First-principles data

Q: What does RPBE give for O in an interstitial position in Pd2Al3 (#164) (having pushed one Pd off its site) (remark: not checked against measurements; a lower pair with a displaced host atom isn't counted)?
A: The formation energy relative to that of O's most stable site (extreme Pd-rich limit, where a native defect costs no energy) is 0.00 eV, the formation energy relative to that of O's most stable site (extreme Al-rich limit, where a native defect costs no energy) is 0.49 eV and the formation energy relative to that of O's most stable site (chemical potentials midway between their two extremes) is 0.05 eV.

Task: estimate the PBEsol result for a pair made of O in an interstitial position and a missing Si atom in LaSi2 (#141) (remark: not checked against measurements).
Answer: formation energy relative to that of O's most stable site (extreme La-rich limit, where a native defect costs no energy) 0.00 eV, formation energy relative to that of O's most stable site (extreme Si-rich limit, where a native defect costs no energy) 1.31 eV and formation energy relative to that of O's most stable site (chemical potentials midway between their two extremes) 0.58 eV